{"compound": "L12 InNi3", "system": "AFM stacking of FM (111) layers", "method": "r2SCAN", "remark": "doubtful: the run may have ended in a false, metastable or unconverged electronic or spin state", "volume [Å^3/atom]": 13}
{"compound": "orthorhombic PdZr2Si2", "space_group": "Immm, orthorhombic", "system": "P = 3 GPa", "method": "optB88-vdW", "calculated band-gap energy [eV]": 0.0}
{"compound": "monoclinic SnZrSe2Te2", "space_group": "P2/m, monoclinic", "method": "r2SCAN+rVV10", "a-axis lattice constant [Å]": 6.575, "unit-cell parameter b [Å]": 3.870, "cell parameter along the c axis [Å]": 7.030, "ρ [g cm⁻³]": 5.801, "average nearest-neighbor distance [Å]": 2.786, "lattice parameter β (conventional cell) [deg]": 94.27}
{"compound": "orthorhombic Ni3Pt2Co3Fe8", "space_group": "Amm2, orthorhombic", "system": "+1.6% biaxial (100) strain at constant perpendicular cell length", "method": "r2SCAN", "density of states N(E) averaged over approximately EF ± 0.4 eV [states/eV per atom]": 0.764, "spin polarization around the Fermi energy [%]": -63.52, "largest local spin magnetic moment μ_spin [μB]": 3.053}
{"compound": "orthorhombic TiIn2N3", "space_group": "Cmmm, orthorhombic", "method": "r2SCAN", "volume [Å^3/atom]": 12}
{"compound": "triclinic GaHgCl4", "space_group": "P-1, triclinic", "system": "+2.4% [100] uniaxial strain", "method": "DD-PBE0", "calculated band-gap energy [eV]": 5.1}
{"compound": "Fe6Cu3PdNi2", "space_group": "P4/mmm", "method": "r2SCAN", "net magnetization [μB/atom]": 1.6}
{"compound": "Ag2AuCu5", "space_group": "Amm2", "method": "PBEsol", "density of states N(E) averaged over approximately EF ± 0.4 eV [states/eV per atom]": 0.272, "energy per atom referenced to the Cmmm atomic arrangement [meV per atom]": -9.609}
{"compound": "tetragonal Ni2Pd2Co", "space_group": "I4mm, tetragonal", "method": "EAM (force field)", "lowest zone-centre optic mode frequency (negative when imaginary) [cm⁻¹]": 90.60}
{"compound": "monoclinic C3H5N5", "space_group": "P21/c, monoclinic", "method": "DD-RSH-CAM", "calculated band-gap energy [eV]": 7.3}
{"compound": "monoclinic Ti2WCr3C6", "space_group": "C2/m, monoclinic", "system": "-4.5% [010] uniaxial strain, lateral dimensions fixed", "method": "BEEF-vdW", "net magnetization [μB/atom]": 0.3}
{"compound": "Ni2SiO4", "space_group": "Fd-3m", "method": "PBEsol", "enthalpy of formation [eV per atom]": -1.6, "experiment": "formation enthalpy = -328 kcal/mol (spinel, 298 K)"}
{"compound": "tetragonal K2UO4 (potassium uranate)", "space_group": "I4/mmm, tetragonal", "system": "+3% biaxial (100) strain at constant perpendicular cell length", "method": "MACE-MPA-0 (machine-learned potential)", "strain-induced change in total energy [meV per atom]": 12.54, "average in-plane normal stress (+ tensile, − compressive) [GPa]": 3.231}
{"compound": "hexagonal SiHBr3", "space_group": "P63, hexagonal", "method": "rVV10", "calculated direct band gap [eV]": 4.168}
{"compound": "rhombohedral Pt3Rh2", "space_group": "R-3m, rhombohedral", "method": "TM", "calculated band-gap energy [eV]": 0.0}
{"compound": "monoclinic PdSiS2Se", "space_group": "C2/m, monoclinic", "method": "r2SCAN+rVV10", "calculated band-gap energy [eV]": 1.2}
{"compound": "tetragonal In2ZnGeAs4", "space_group": "I-42m, tetragonal", "system": "cell parameters taken from ZnIn2SnAs4", "method": "PBEsol", "C44 [GPa]": 38.59, "Poisson's ratio (Voigt–Reuss–Hill average)": 0.239, "polycrystalline longitudinal sound velocity [km s⁻¹]": 4.086, "polycrystalline transverse sound velocity [km s⁻¹]": 2.393, "Debye temperature from elastic wave velocities [K]": 264.4}
{"compound": "orthorhombic ZnMg2As2", "space_group": "Ibam, orthorhombic", "method": "r2SCAN", "a-axis lattice constant [Å]": 6.478, "unit-cell parameter b [Å]": 10.99, "cell parameter along the c axis [Å]": 5.531, "ρ [g cm⁻³]": 4.451, "average nearest-neighbor distance [Å]": 2.589, "shortest As nearest-neighbour distance [Å]": 2.534}
{"compound": "tetragonal Zn4SSePo2", "space_group": "I-42m, tetragonal", "method": "r2SCAN", "volume [Å^3/atom]": 26}
{"compound": "monoclinic V3CoP4", "space_group": "Pm, monoclinic", "method": "PET-OMat-S (machine-learned potential)", "remark": "without LO-TO splitting", "highest-frequency Γ mode without LO–TO splitting [cm⁻¹]": 430}
{"compound": "hexagonal TiCsI3", "space_group": "P63/mmc, hexagonal", "system": "+2% biaxial (10-10) strain at constant perpendicular cell length", "method": "PBEsol", "net magnetization [μB/atom]": 0.3}
{"compound": "KCrS2O8", "space_group": "P-3", "method": "MACE-MPA-0 (machine-learned potential)", "lowest zone-centre optic mode frequency (negative when imaginary) [cm⁻¹]": 76.20}
{"compound": "rhombohedral Pt2Co7Y3", "space_group": "R-3m, rhombohedral", "method": "PBEsol", "volume [Å^3/atom]": 15}
{"compound": "tetragonal Cu6MnCr", "space_group": "P4/mmm, tetragonal", "method": "PBEsol", "remark": "not the ground state", "density of states N(E) averaged over approximately EF ± 0.2 eV [states/eV per atom]": 0.571, "spin polarization around the Fermi energy [%]": -46.00, "largest local spin magnetic moment μ_spin [μB]": 3.627, "MCA energy (positive for easy-axis anisotropy) [meV per atom]": 0.000, "E_MCA/V (easy axis positive) [MJ/m³]": -0.004, "mL (most magnetic element) [μB]": 0.012}